Relaxed structures from a DFT study of Ce on Si's site in GeSi3 (P-4m2)

They can include metastable forms and reference structures, such as a clean host or a free molecule. Learned potentials proposed many of the starting structures, and made any amorphous part.

A periodic cell (CeGe12Si35, charge +2, atomic moments summing to 1.5 μB), relaxed in r2SCAN:
48
Lattice="-3.8855 -7.7711 -5.4926 3.8855 -7.7711 5.4926 -7.7711 3.8855 5.4926" pbc="T T T"
Si -2.045 -5.838 -2.858
Si -6.495 -5.952 -2.182
Si -1.924 -11.642 -1.484
Si -1.91 -7.729 -1.455
Si -1.9 -3.925 -1.45
Si -5.814 -7.955 -1.284
Si -5.835 -3.874 -1.3
Ge -3.823 -11.676 0.011
Ge -3.807 -7.79 -0.003
Ge -7.805 -3.88 0.045
Ge -3.806 -3.897 -0.022
Ge -11.592 -3.847 0.049
Ce -0.799 -12.962 1.39
Si -3.85 -9.733 1.391
Si 0.053 -9.668 1.39
Si -7.733 -5.854 1.399
Si -3.801 -5.833 1.357
Si 0.039 -5.824 1.403
Si -3.861 -1.988 1.431
Si 0.032 -1.931 1.376
Si -7.797 -1.94 1.46
Si -5.794 -9.765 2.718
Si -1.911 -9.773 2.72
Si -1.889 -5.889 2.741
Si -9.695 -5.79 2.712
Si -5.735 -5.795 2.661
Si -5.816 -1.964 2.746
Si -1.894 -2.016 2.732
Si -5.601 -7.766 3.935
Si -5.826 -11.67 4.099
Si -1.87 -7.823 4.099
Si 2.008 -7.806 4.119
Si -1.89 -3.954 4.084
Si -5.775 -3.904 4.071
Si -5.817 -0.027 4.097
Ge -7.584 -7.269 5.022
Ge -7.742 -3.841 5.44
Ge -3.811 -7.815 5.507
Ge 0.068 -7.846 5.513
Ge -3.839 -3.911 5.48
Ge -7.76 -0.009 5.481
Ge -3.913 -0.079 5.558
Si -0.103 -5.882 6.905
Si -3.892 -5.847 6.862
Si -3.88 -2.016 6.933
Si -5.788 -5.854 8.228
Si -2.006 -5.846 8.257
Si -5.806 -1.998 8.257

A periodic cell (CeGe12Si35, charge -2, atomic moments summing to 1.2 μB), relaxed in r2SCAN with forces of up to 0.13 eV/Å left:
48
Lattice="-3.8855 -7.7711 -5.4926 3.8855 -7.7711 5.4926 -7.7711 3.8855 5.4926" pbc="T T T"
Ce -3.268 -5.845 -3.196
Si -6.075 -5.841 -2.846
Si -1.958 -9.732 -2.721
Si -5.912 -7.744 -1.469
Si -5.924 -3.937 -1.466
Si -1.906 -11.671 -1.403
Si -1.887 -7.858 -1.372
Si -1.887 -3.796 -1.399
Ge -3.914 -7.768 -0.059
Ge -7.849 -3.9 -0.054
Ge -3.916 -3.888 -0.079
Ge -0.006 -15.384 0.023
Ge 0.018 -11.81 0.026
Ge 0.018 -7.847 0.072
Ge 0.014 -3.804 0.056
Si -3.941 -9.723 1.343
Si -3.898 -5.815 1.332
Si -7.797 -1.919 1.275
Si -0.035 -9.83 1.408
Si -7.817 -5.822 1.376
Si 0.01 -5.825 1.371
Si -3.926 -1.948 1.35
Si 0.001 -1.827 1.407
Si -5.864 -9.719 2.709
Si -2.003 -9.748 2.707
Si 1.897 -9.694 2.741
Si -5.838 -5.813 2.673
Si -1.949 -5.826 2.692
Si -5.906 -1.929 2.714
Si -1.971 -1.918 2.69
Si 1.923 -5.835 2.751
Si -8.488 -1.939 3.523
Si -5.91 -11.683 4.023
Si -1.976 -7.784 4.009
Si -5.897 -7.744 4.014
Si -5.878 -3.888 4.035
Si -1.976 -3.867 4.018
Si -5.871 0.034 4.041
Si 1.971 -7.769 4.074
Ge -0.025 -7.797 5.406
Ge -3.938 -7.742 5.4
Ge -3.923 -3.885 5.44
Ge -0.028 -3.889 5.42
Ge -3.93 -0.003 5.474
Si -0.158 -5.851 6.782
Si -3.975 -5.829 6.844
Si -3.93 -1.957 6.863
Si -2.03 -5.826 8.162

A periodic cell (CeGe12Si35, charge -4), relaxed in r2SCAN with forces of up to 0.19 eV/Å left:
48
Lattice="-3.8855 -7.7711 -5.4926 3.8855 -7.7711 5.4926 -7.7711 3.8855 5.4926" pbc="T T T"
Ce -3.004 -5.909 -3.35
Si -5.88 -5.847 -2.837
Si -1.97 -9.694 -2.707
Si -5.9 -3.944 -1.459
Si -1.939 -3.839 -1.46
Si -1.931 -11.661 -1.429
Si -1.954 -7.832 -1.369
Si -5.878 -7.738 -1.432
Ge -3.911 -3.891 -0.057
Ge -0.041 -15.407 -0.01
Ge -0.034 -11.825 0.047
Ge -3.918 -7.8 0.018
Ge -7.829 -3.888 -0.025
Ge -0.023 -3.779 0.027
Ge -0.021 -7.849 0.075
Si -7.774 -1.885 1.286
Si -0.026 -9.844 1.406
Si -3.953 -9.747 1.403
Si -7.821 -5.804 1.415
Si -3.917 -5.812 1.366
Si -0.009 -5.802 1.353
Si -3.904 -1.962 1.379
Si -0.007 -1.804 1.416
Si -5.877 -9.736 2.743
Si -1.978 -9.749 2.726
Si 1.909 -9.712 2.736
Si -5.847 -5.811 2.716
Si -1.943 -5.811 2.687
Si 1.896 -5.826 2.746
Si -5.885 -1.918 2.721
Si -1.951 -1.907 2.726
Si -8.415 -1.969 3.544
Si -1.945 -7.76 3.991
Si 1.958 -7.77 4.029
Si -5.898 -3.871 4.046
Si -1.977 -3.867 4.035
Si -5.868 0.029 4.048
Si -5.909 -11.697 4.05
Si -5.91 -7.753 4.051
Ge -0.003 -7.799 5.424
Ge -3.899 -7.723 5.399
Ge -0.025 -3.897 5.448
Ge -3.93 -3.887 5.454
Ge -3.921 0.023 5.491
Si -0.047 -5.857 6.833
Si -3.938 -5.818 6.863
Si -3.939 -1.951 6.871
Si -1.966 -5.832 8.174

A periodic cell (CeGe12Si35, charge -4, atomic moments summing to 1.1 μB), relaxed in r2SCAN with forces of up to 0.32 eV/Å left:
48
Lattice="-3.8855 -7.7711 -5.4926 3.8855 -7.7711 5.4926 -7.7711 3.8855 5.4926" pbc="T T T"
Ce -3.071 -5.889 -3.229
Si -5.958 -5.853 -2.891
Si -1.966 -9.719 -2.711
Si -5.906 -7.738 -1.485
Si -5.903 -3.963 -1.496
Si -1.913 -11.68 -1.423
Si -1.873 -7.859 -1.353
Si -1.933 -3.808 -1.393
Ge -3.912 -7.771 -0.056
Ge -7.826 -3.897 -0.056
Ge -3.93 -3.865 -0.064
Ge -0.04 -15.355 0.003
Ge 0.015 -11.835 0.021
Ge 0.023 -7.874 0.105
Ge -0.003 -3.756 0.06
Si -3.949 -9.732 1.341
Si -3.916 -5.806 1.326
Si -0.02 -5.807 1.34
Si -7.861 -1.92 1.297
Si -0.025 -9.871 1.409
Si -7.832 -5.814 1.38
Si -3.959 -1.94 1.381
Si -0.016 -1.796 1.413
Si -1.994 -9.76 2.701
Si -5.873 -9.721 2.713
Si 1.902 -9.717 2.747
Si -5.849 -5.797 2.674
Si -1.963 -5.832 2.681
Si 1.892 -5.831 2.737
Si -5.956 -1.912 2.729
Si -1.985 -1.923 2.704
Si -8.465 -1.933 3.622
Si -5.912 -11.688 4.032
Si -1.972 -7.783 3.992
Si 1.953 -7.773 4.036
Si -5.903 -7.734 4.006
Si -5.89 -3.879 4.034
Si -1.981 -3.88 4.019
Si -5.888 0.045 4.046
Ge -0.027 -7.803 5.409
Ge -3.927 -7.74 5.392
Ge -3.929 -3.882 5.442
Ge -0.024 -3.896 5.423
Ge -3.932 0.014 5.469
Si -0.112 -5.859 6.796
Si -3.963 -5.832 6.838
Si -3.946 -1.944 6.859
Si -2.009 -5.827 8.157

A periodic cell (CeGe12Si35, charge -3, atomic moments summing to 0.9 μB), relaxed in r2SCAN:
48
Lattice="-3.8855 -7.7711 -5.4926 3.8855 -7.7711 5.4926 -7.7711 3.8855 5.4926" pbc="T T T"
Ce -3.188 -5.906 -3.206
Si -6.011 -5.844 -2.844
Si -1.964 -9.732 -2.709
Si -5.899 -7.736 -1.467
Si -5.903 -3.949 -1.472
Si -1.913 -11.682 -1.406
Si -1.867 -7.865 -1.387
Si -1.938 -3.793 -1.43
Ge -3.898 -7.765 -0.058
Ge -3.921 -3.876 -0.063
Ge -0.029 -15.357 -0.005
Ge 0.01 -11.841 0.034
Ge -7.833 -3.897 -0.046
Ge 0.018 -7.863 0.088
Ge -0.031 -3.768 0.053
Si -3.902 -5.807 1.34
Si -7.793 -1.924 1.296
Si -0.021 -9.866 1.41
Si -3.927 -9.718 1.353
Si -7.822 -5.813 1.392
Si -0.007 -5.807 1.351
Si -3.918 -1.958 1.381
Si 0.002 -1.787 1.411
Si -1.984 -9.752 2.715
Si -5.866 -9.712 2.71
Si 1.9 -9.689 2.744
Si -5.839 -5.805 2.687
Si -1.949 -5.824 2.699
Si 1.905 -5.823 2.741
Si -5.911 -1.928 2.731
Si -1.955 -1.918 2.709
Si -8.49 -1.924 3.54
Si -5.902 -11.676 4.028
Si -1.967 -7.784 4.016
Si 1.956 -7.757 4.044
Si -5.907 -7.742 4.024
Si -5.871 -3.884 4.047
Si -1.967 -3.872 4.029
Si -5.889 0.028 4.062
Ge -0.014 -7.798 5.427
Ge -3.935 -7.743 5.413
Ge -0.021 -3.889 5.438
Ge -3.913 -3.878 5.45
Ge -3.926 0.015 5.477
Si -3.965 -5.822 6.848
Si -0.128 -5.85 6.808
Si -3.936 -1.946 6.863
Si -2.018 -5.831 8.18

A periodic cell (CeGe12Si35, charge -3, atomic moments summing to 1.5 μB), relaxed in r2SCAN with forces of up to 0.12 eV/Å left:
48
Lattice="-3.8855 -7.7711 -5.4926 3.8855 -7.7711 5.4926 -7.7711 3.8855 5.4926" pbc="T T T"
Ce -3.174 -5.884 -3.224
Si -5.999 -5.853 -2.886
Si -1.956 -9.718 -2.718
Si -5.911 -7.741 -1.484
Si -5.907 -3.956 -1.492
Si -1.903 -11.666 -1.409
Si -1.9 -3.821 -1.372
Si -1.892 -7.853 -1.339
Ge -3.927 -7.77 -0.051
Ge -7.826 -3.894 -0.058
Ge -3.923 -3.876 -0.068
Ge -0.031 -15.373 0.01
Ge 0.016 -11.818 0.034
Ge 0.021 -7.85 0.092
Ge 0.024 -3.776 0.059
Si -3.907 -5.81 1.331
Si -7.867 -1.914 1.282
Si -0.029 -9.842 1.406
Si -3.956 -9.726 1.352
Si -7.818 -5.816 1.374
Si 0 -5.809 1.359
Si -3.95 -1.933 1.367
Si -0.006 -1.808 1.412
Si -2 -9.754 2.701
Si -5.878 -9.719 2.721
Si 1.908 -9.726 2.74
Si -5.841 -5.804 2.677
Si -1.954 -5.83 2.682
Si 1.91 -5.833 2.749
Si -5.942 -1.916 2.7
Si -1.983 -1.923 2.697
Si -8.485 -1.949 3.581
Si -5.91 -11.687 4.034
Si -1.972 -7.781 3.994
Si -5.902 -7.736 4.017
Si -5.892 -3.873 4.028
Si -1.978 -3.877 4.019
Si -5.872 0.034 4.035
Si 1.956 -7.786 4.054
Ge -0.03 -7.797 5.408
Ge -3.925 -7.741 5.388
Ge -3.932 -3.885 5.438
Ge -0.024 -3.883 5.422
Ge -3.928 0.003 5.471
Si -3.957 -5.837 6.837
Si -0.127 -5.85 6.786
Si -3.94 -1.95 6.862
Si -2.009 -5.827 8.159

A periodic cell (CeGe12Si35, charge -1, atomic moments summing to 0.8 μB), relaxed in r2SCAN with forces of up to 0.19 eV/Å left:
48
Lattice="-3.8855 -7.7711 -5.4926 3.8855 -7.7711 5.4926 -7.7711 3.8855 5.4926" pbc="T T T"
Ce -3.352 -5.802 -3.204
Si -6.108 -5.838 -2.847
Si -1.949 -9.724 -2.726
Si -5.913 -7.75 -1.49
Si -5.933 -3.927 -1.476
Si -1.908 -11.658 -1.396
Si -1.861 -3.787 -1.351
Si -1.87 -7.86 -1.34
Ge -3.924 -7.76 -0.069
Ge -7.847 -3.908 -0.056
Ge -3.924 -3.897 -0.084
Ge 0.003 -15.394 0.042
Ge 0.043 -7.844 0.073
Ge 0.048 -3.822 0.071
Si -3.949 -9.722 1.334
Si -3.896 -5.818 1.333
Si -7.784 -1.922 1.262
Si -3.924 -1.95 1.338
Si -0.034 -9.82 1.413
Si -7.808 -5.831 1.369
Si 0.018 -5.836 1.383
Si 0.007 -1.843 1.404
Si -5.87 -9.717 2.708
Si -2.014 -9.737 2.698
Si 1.905 -9.695 2.745
Si -5.836 -5.814 2.672
Si -1.95 -5.828 2.691
Si -5.896 -1.936 2.702
Si -1.974 -1.929 2.678
Si 1.931 -5.836 2.759
Si -8.513 -1.932 3.505
Si -5.909 -11.68 4.029
Si -1.984 -7.783 4.014
Si -5.893 -7.745 4.01
Si -5.863 -3.89 4.033
Si -1.977 -3.869 4.017
Si -5.857 0.024 4.038
Si 1.973 -7.772 4.096
Ge -0.034 -7.797 5.405
Ge -3.945 -7.741 5.4
Ge -3.919 -3.888 5.441
Ge -0.034 -3.887 5.416
Ge -7.749 -7.908 5.51
Ge -3.921 -0.012 5.47
Si -3.966 -5.831 6.847
Si -0.173 -5.85 6.772
Si -3.932 -1.96 6.861
Si -2.029 -5.826 8.17

A periodic cell (CeGe12Si35, charge +2), relaxed in r2SCAN with forces of up to 0.18 eV/Å left:
48
Lattice="-3.8855 -7.7711 -5.4926 3.8855 -7.7711 5.4926 -7.7711 3.8855 5.4926" pbc="T T T"
Si -2.195 -5.812 -2.913
Si -5.88 -5.822 -2.498
Si -1.987 -7.691 -1.465
Si -2.004 -3.946 -1.456
Si -1.951 -11.584 -1.441
Si -5.841 -7.8 -1.291
Si -5.831 -3.832 -1.311
Ge -3.855 -7.765 0.032
Ge -3.862 -3.859 0.032
Ge -3.84 -11.647 0.058
Ge -7.769 -3.843 0.072
Ce -0.709 -13.662 0.553
Si -3.853 -9.694 1.441
Si -7.749 -5.824 1.399
Si -3.853 -5.812 1.413
Si -0.031 -9.574 1.453
Si -0.011 -5.821 1.45
Si -3.895 -1.959 1.461
Si -0.033 -2.04 1.494
Si -7.866 -1.929 1.483
Si -9.696 -5.769 2.713
Si -5.799 -5.78 2.718
Si -5.83 -9.702 2.75
Si -1.944 -9.689 2.807
Si -1.938 -5.816 2.793
Si -5.866 -1.94 2.761
Si -1.971 -1.94 2.819
Si 1.88 -7.878 4.026
Si -5.729 -11.676 4.053
Si -1.91 -7.75 4.137
Si -5.724 -7.731 4.054
Si -5.809 -3.875 4.102
Si -1.913 -3.89 4.14
Si -5.817 -0.012 4.106
Ge -7.724 3.241 5.138
Ge -7.684 -7.262 5.266
Ge -7.793 -3.791 5.434
Ge -7.802 -0.049 5.442
Ge -3.848 -7.785 5.54
Ge -3.874 -3.875 5.518
Ge -3.916 -0.02 5.547
Ge 0.037 -7.802 5.557
Si -3.868 -5.826 6.882
Si -3.884 -1.95 6.929
Si 0.064 -5.837 6.959
Si -5.832 -5.896 8.18
Si -1.922 -5.865 8.223
Si -5.801 -1.955 8.274

A periodic cell (CeGe12Si35, charge +2), relaxed in r2SCAN with forces of up to 0.20 eV/Å left:
48
Lattice="-3.8855 -7.7711 -5.4926 3.8855 -7.7711 5.4926 -7.7711 3.8855 5.4926" pbc="T T T"
Si -2.188 -5.798 -2.92
Si -5.905 -5.918 -2.478
Si -1.983 -11.518 -1.501
Si -1.985 -7.68 -1.486
Si -1.954 -3.958 -1.443
Si -5.822 -7.889 -1.279
Si -5.81 -3.908 -1.308
Ge -3.831 -7.797 0.031
Ge -3.83 -3.874 0.02
Ge -3.837 -11.658 0.069
Ge -7.758 -3.857 0.059
Ce -0.706 -13.326 0.599
Si 0.015 -5.87 1.447
Si -7.734 -5.835 1.388
Si -3.817 -5.831 1.387
Si -0.027 -2.106 1.434
Si -3.846 -9.711 1.459
Si 0.017 -9.669 1.543
Si -3.872 -1.984 1.464
Si -7.852 -1.948 1.486
Si -5.758 -5.783 2.693
Si -9.721 -5.727 2.658
Si -5.825 -9.725 2.766
Si -1.94 -9.741 2.834
Si -1.917 -5.872 2.788
Si -1.935 -1.998 2.804
Si -5.844 -1.942 2.759
Si -5.693 -7.73 4.041
Si -5.755 -11.683 4.088
Si 1.963 -7.822 4.111
Si -5.783 -3.882 4.086
Si -1.901 -3.936 4.131
Si -5.806 -0.02 4.112
Si -1.901 -7.788 4.156
Ge -7.688 -6.958 5.036
Ge -7.779 -3.887 5.422
Ge -7.674 3.53 5.425
Ge -3.858 -3.902 5.518
Ge -7.78 -0.11 5.455
Ge -3.843 -7.8 5.558
Ge 0.057 -7.822 5.56
Ge -3.897 -0.047 5.551
Si -3.852 -5.836 6.9
Si -3.877 -1.974 6.938
Si 0.046 -5.867 6.97
Si -5.758 -5.861 8.262
Si -1.923 -5.849 8.252
Si -5.788 -1.958 8.289

A periodic cell (CeGe12Si35, charge +1, atomic moments summing to 0.9 μB), relaxed in r2SCAN with forces of up to 0.12 eV/Å left:
48
Lattice="-3.8855 -7.7711 -5.4926 3.8855 -7.7711 5.4926 -7.7711 3.8855 5.4926" pbc="T T T"
Si -2.042 -5.819 -2.809
Si -6.458 -5.975 -2.23
Si -1.974 -11.645 -1.496
Si -1.941 -7.734 -1.451
Si -1.919 -3.922 -1.44
Si -5.839 -7.971 -1.291
Si -5.901 -3.896 -1.288
Ge -3.862 -11.684 0.017
Ge -3.839 -7.799 0.007
Ge -3.848 -3.898 -0.024
Ge -0.014 -3.855 0.014
Ge -0.025 -15.42 0.059
Ge -7.862 -3.853 0.065
Si -0.005 -1.882 1.349
Ce -0.743 -12.91 1.418
Si -3.888 -9.742 1.399
Si 0.011 -9.658 1.382
Si -7.771 -5.844 1.393
Si -3.84 -5.831 1.354
Si 0.003 -5.803 1.393
Si -3.897 -1.991 1.418
Si -7.823 -1.932 1.463
Si -5.837 -9.776 2.728
Si -1.952 -9.789 2.734
Si -1.927 -5.892 2.743
Si -9.739 -5.785 2.707
Si -5.775 -5.804 2.672
Si -1.923 -2.019 2.722
Si 1.924 -5.889 2.762
Si -5.843 -1.957 2.75
Si -5.643 -7.779 3.942
Si -5.891 -11.675 4.117
Si -1.914 -7.834 4.092
Si 1.963 -7.826 4.092
Si -1.928 -3.953 4.079
Si -5.82 -3.901 4.073
Si -5.85 -0.026 4.093
Ge -7.638 -7.242 5
Ge -3.849 -7.8 5.516
Ge 0.03 -7.844 5.501
Ge -3.879 -3.9 5.482
Ge -7.785 -3.83 5.459
Ge -3.935 -0.063 5.545
Si -0.115 -5.896 6.896
Si -3.918 -5.837 6.865
Si -3.919 -2.001 6.928
Si -5.83 -5.858 8.222
Si -2.019 -5.84 8.263

A periodic cell (CeGe12Si35, charge +1, atomic moments summing to 1 μB), relaxed in r2SCAN with forces of up to 0.10 eV/Å left:
48
Lattice="-3.8855 -7.7711 -5.4926 3.8855 -7.7711 5.4926 -7.7711 3.8855 5.4926" pbc="T T T"
Si -5.729 -5.866 -2.767
Si -1.97 -11.596 -1.471
Si -1.923 -7.722 -1.468
Si -5.786 -7.776 -1.412
Si -1.908 -3.952 -1.448
Si -5.8 -3.948 -1.413
Ge -3.852 -11.672 0.045
Ge -7.728 -7.793 -0.021
Ge -3.837 -7.788 -0.022
Ge -7.714 -3.883 0.017
Ge -3.834 -3.888 -0.037
Ce -0.078 -13.531 0.357
Si -3.806 -5.829 1.345
Si -3.85 -9.707 1.411
Si -7.716 -5.85 1.363
Si 0.034 -5.856 1.423
Si -3.829 -1.986 1.399
Si 0.003 -9.638 1.521
Si 0.02 -2.115 1.483
Si -7.753 -1.967 1.451
Si -9.779 -1.937 2.634
Si -5.828 -9.738 2.742
Si -9.664 -5.788 2.694
Si -5.744 -5.8 2.673
Si -5.775 -1.957 2.73
Si -1.955 -9.744 2.803
Si -1.909 -5.851 2.759
Si -1.925 -1.967 2.78
Si -5.741 -11.727 4.05
Si 1.923 -7.86 4.037
Si -5.705 -7.73 4.02
Si -1.906 -7.788 4.104
Si -5.784 -3.894 4.067
Si -1.897 -3.911 4.1
Si -5.785 -0.026 4.074
Ge -7.717 -7.004 5.084
Ge -7.739 3.235 5.224
Ge -3.835 -7.809 5.528
Ge 0.039 -7.807 5.52
Ge -7.75 -3.867 5.463
Ge -3.851 -3.909 5.483
Ge -7.739 -0.098 5.464
Si 0.076 -5.863 6.919
Si -3.857 -5.844 6.867
Si -3.857 -1.957 6.869
Si -5.778 -5.897 8.205
Si -1.905 -5.878 8.188
Si -5.755 -1.968 8.258

A periodic cell (CeGe12Si35, charge +1, atomic moments summing to 2 μB), relaxed in r2SCAN with forces of up to 0.15 eV/Å left:
48
Lattice="-3.8855 -7.7711 -5.4926 3.8855 -7.7711 5.4926 -7.7711 3.8855 5.4926" pbc="T T T"
Si -2.132 -5.806 -2.848
Si -6.824 -5.841 -2.009
Si -1.89 -11.647 -1.45
Si -1.929 -7.709 -1.453
Si -1.92 -3.923 -1.44
Si -5.845 -7.863 -1.336
Si -5.819 -3.815 -1.34
Ge -3.84 -11.646 -0.013
Ge -3.844 -7.757 -0.021
Ge -11.551 -3.95 -0.035
Ge -7.786 -3.855 0.035
Ge -3.826 -3.861 -0.016
Ge -0.011 -3.9 0
Ce -1.014 -13.348 1.397
Si -3.872 -9.705 1.374
Si 0.026 -9.69 1.389
Si -7.756 -5.841 1.389
Si -3.841 -5.805 1.355
Si 0.023 -5.837 1.4
Si -3.901 -1.955 1.428
Si 0.032 -1.955 1.395
Si -7.872 -1.918 1.463
Si -5.81 -9.733 2.706
Si -1.931 -9.713 2.71
Si -9.694 -5.794 2.744
Si -5.771 -5.78 2.667
Si -1.916 -5.842 2.73
Si -1.926 -1.964 2.724
Si -5.873 -1.938 2.736
Si 1.946 -5.869 2.77
Si -5.666 -7.736 3.944
Si -5.785 -11.669 4.049
Si -1.909 -7.773 4.084
Si 1.995 -7.809 4.103
Si -5.815 -3.881 4.065
Si -1.915 -3.907 4.073
Si -5.845 -0.016 4.096
Ge -7.577 -7.514 5.236
Ge -3.848 -7.803 5.492
Ge 0.042 -7.821 5.496
Ge -7.768 -3.865 5.456
Ge -3.87 -3.902 5.473
Ge -3.927 -0.066 5.55
Si -3.938 -5.843 6.857
Si -0.174 -5.849 6.87
Si -3.903 -2.007 6.925
Si -5.831 -5.855 8.232
Si -2.043 -5.846 8.232

A periodic cell (CeGe12Si35, atomic moments summing to 1.4 μB), relaxed in r2SCAN with forces of up to 0.20 eV/Å left:
48
Lattice="-3.8855 -7.7711 -5.4926 3.8855 -7.7711 5.4926 -7.7711 3.8855 5.4926" pbc="T T T"
Ce -3.938 -6.868 -4.099
Si -6.003 -5.648 -2.616
Si -1.903 -11.62 -1.374
Si -5.857 -7.669 -1.372
Si -1.895 -7.682 -1.396
Si -5.876 -3.756 -1.313
Si -1.93 -3.802 -1.347
Ge -3.861 -11.61 0.013
Ge 0.007 -7.888 0.045
Ge -7.793 -7.753 0.034
Ge -3.868 -7.707 -0.006
Ge 0.011 -4.028 0.032
Ge -3.884 -3.839 0.032
Ge -0.01 -11.928 0.088
Ge -7.776 -3.815 0.114
Si -0.052 -9.893 1.351
Si -3.878 -9.656 1.397
Si -0.007 -5.945 1.425
Si -7.754 -5.806 1.43
Si -3.876 -5.784 1.419
Si 0.035 -2.121 1.442
Si -3.856 -1.912 1.424
Si -7.73 -1.859 1.475
Si 1.866 -9.716 2.697
Si -5.827 -9.615 2.734
Si -1.943 -9.658 2.752
Si -9.685 -5.78 2.782
Si -5.808 -5.798 2.774
Si -1.936 -5.78 2.772
Si 1.937 -5.776 2.756
Si -5.781 -1.912 2.778
Si -1.932 -1.876 2.772
Si -9.597 -1.792 2.833
Si 1.862 -7.756 4.02
Si -5.727 -11.559 4.051
Si -5.871 -7.727 4.128
Si -1.939 -7.72 4.1
Si -5.833 -3.864 4.108
Si -1.92 -3.828 4.112
Si -5.829 0.029 4.097
Ge -7.738 2.886 4.733
Ge -3.887 -7.746 5.497
Ge -0.002 -7.74 5.531
Ge -3.884 -3.862 5.498
Si -3.926 -5.806 6.891
Si -0.044 -5.778 6.912
Si -3.894 -1.931 6.907
Si -1.989 -5.788 8.25

A periodic cell (CeGe12Si35, atomic moments summing to 1.3 μB), relaxed in r2SCAN with forces of up to 0.23 eV/Å left:
48
Lattice="-3.8855 -7.7711 -5.4926 3.8855 -7.7711 5.4926 -7.7711 3.8855 5.4926" pbc="T T T"
Ce -2.967 -6.153 -3.964
Si -5.747 -5.82 -2.8
Si -1.984 -9.667 -2.747
Si -2.031 -11.612 -1.414
Si -5.888 -7.714 -1.411
Si -5.904 -3.905 -1.426
Si -2.015 -3.754 -1.352
Si -1.968 -7.812 -1.306
Ge -0.138 -11.706 0.003
Ge -7.809 -7.744 0.022
Ge -3.962 -7.739 0.028
Ge -7.835 -3.866 0.022
Ge -3.975 -3.853 0.02
Ge -0.047 -3.832 0.028
Ge -0.029 -7.794 0.083
Si -0.102 -9.788 1.377
Si -3.954 -9.695 1.414
Si -7.806 -5.804 1.424
Si -3.924 -5.793 1.412
Si -0.071 -5.802 1.396
Si -7.653 -1.89 1.402
Si -3.875 -1.909 1.408
Si -0.047 -1.863 1.414
Si 1.845 -9.722 2.661
Si 1.854 -5.776 2.732
Si -5.903 -9.665 2.758
Si -2.016 -9.711 2.765
Si -5.857 -5.789 2.76
Si -1.993 -5.805 2.77
Si -5.781 -1.902 2.786
Si -1.971 -1.907 2.774
Si -8.754 -1.862 3.51
Si 1.742 -7.787 3.955
Si -5.908 -11.636 4.063
Si -2.012 -7.763 4.092
Si -5.944 -7.723 4.1
Si -5.886 -3.858 4.11
Si -1.996 -3.857 4.103
Si -5.862 0.054 4.108
Ge 3.656 -7.937 5.251
Ge -3.966 -7.727 5.489
Ge -0.078 -7.741 5.504
Ge -3.938 -3.853 5.51
Ge -0.062 -3.871 5.513
Si -3.926 -5.801 6.903
Si 0.029 -5.808 6.915
Si -3.962 -1.912 6.907
Si -1.947 -5.807 8.226

A periodic cell (CeGe12Si35, charge -1, atomic moments summing to 0.9 μB), relaxed in r2SCAN with forces of up to 0.19 eV/Å left:
48
Lattice="-3.8855 -7.7711 -5.4926 3.8855 -7.7711 5.4926 -7.7711 3.8855 5.4926" pbc="T T T"
Ce -3.83 -6.872 -4.233
Si -5.896 -5.639 -2.708
Si -1.88 -11.567 -1.381
Si -5.827 -7.631 -1.398
Si -1.875 -7.642 -1.398
Si -5.856 -3.761 -1.351
Si -1.889 -3.769 -1.33
Ge -3.844 -11.581 0.004
Ge 0.03 -7.855 0.046
Ge -7.764 -7.713 0.015
Ge -3.849 -7.681 -0.01
Ge -3.865 -3.809 0.018
Ge 0.007 -11.879 0.085
Ge 0.039 -4 0.056
Ge -7.768 -3.772 0.084
Si 0 -9.852 1.362
Si -3.857 -9.629 1.397
Si 0.018 -5.921 1.443
Si -7.739 -5.761 1.413
Si -3.861 -5.75 1.411
Si -3.832 -1.875 1.416
Si 0.034 -2.083 1.466
Si -7.715 -1.827 1.478
Si 1.921 -9.665 2.736
Si -5.805 -9.581 2.743
Si -1.914 -9.639 2.743
Si -5.793 -5.752 2.768
Si -1.924 -5.761 2.776
Si -9.668 -5.739 2.775
Si -5.757 -1.859 2.765
Si -1.91 -1.856 2.783
Si -9.599 -1.755 2.833
Si -5.764 -11.517 4.063
Si -5.858 -7.68 4.118
Si -1.927 -7.704 4.101
Si 1.906 -7.696 4.061
Si -5.814 -3.813 4.099
Si -1.912 -3.805 4.111
Si -5.813 0.084 4.087
Ge -7.751 2.714 4.635
Ge -3.876 -7.711 5.493
Ge 0.017 -7.697 5.52
Ge -3.867 -3.828 5.497
Si -3.895 -5.768 6.889
Si -0.02 -5.749 6.906
Si -3.871 -1.886 6.905
Si -1.957 -5.732 8.236
Si -5.811 -1.852 8.26

A periodic cell (CeGe12Si35, charge -1, atomic moments summing to 0.9 μB), relaxed in r2SCAN with forces of up to 0.19 eV/Å left:
48
Lattice="-3.8855 -7.7711 -5.4926 3.8855 -7.7711 5.4926 -7.7711 3.8855 5.4926" pbc="T T T"
Ce -4.057 -6.882 -4.316
Si -1.925 -9.668 -2.72
Si -1.947 -5.737 -2.721
Si -5.919 -5.619 -2.616
Si -1.907 -11.606 -1.392
Si -5.836 -7.659 -1.372
Si -1.901 -7.691 -1.4
Si -1.932 -3.863 -1.364
Si -5.876 -3.748 -1.288
Ge -3.849 -11.602 0.023
Ge -7.783 -7.749 0.031
Ge -3.857 -7.707 0.01
Ge -0.001 -4.04 0.04
Ge -3.867 -3.835 0.042
Ge -0.022 -11.882 0.083
Ge -0.001 -7.889 0.052
Ge -7.791 -3.794 0.116
Si -0.022 -9.875 1.376
Si -3.868 -9.649 1.417
Si -0.004 -5.952 1.444
Si -7.754 -5.795 1.426
Si -3.868 -5.779 1.434
Si -3.85 -1.905 1.438
Si 0.008 -2.111 1.453
Si -7.765 -1.864 1.509
Si 1.91 -9.731 2.733
Si -1.928 -9.656 2.769
Si -5.82 -9.623 2.758
Si -5.807 -5.792 2.783
Si -1.932 -5.78 2.797
Si 1.939 -5.784 2.768
Si -5.791 -1.904 2.778
Si -1.923 -1.88 2.795
Si 1.894 -7.763 4.042
Si -5.762 -11.559 4.075
Si -5.869 -7.721 4.13
Si -1.933 -7.72 4.124
Si -5.836 -3.855 4.118
Si -1.921 -3.827 4.133
Si -5.831 0.035 4.098
Ge -7.742 2.669 4.624
Ge -3.89 -7.755 5.51
Ge 0.023 -7.725 5.539
Ge -3.883 -3.868 5.509
Si -3.897 -5.812 6.9
Si -0.002 -5.768 6.931
Si -3.885 -1.926 6.916
Si -1.954 -5.78 8.248
